compound	case	theory	remark	Cu 2p3/2 core-level binding energy relative to EF (calibrated against one experimental peak) [eV]	Cu 2p3/2 core-level shift with respect to the substrate line [eV]
clean Cu(111)	surface Cu atom (bonded to 9 Cu, and to O of the adsorbate; 0.1 Å above the adsorbate-free surface's top heavy atom; one of 3 alike) beside the adsorbed product of the step H2O → OH* + H* (H2O dissociates at a bond to H), coverage 1.14 per nm²	RPBE ΔSCF on r2SCAN+rVV10 geometries	the product may have lower forms	932.39	-0.42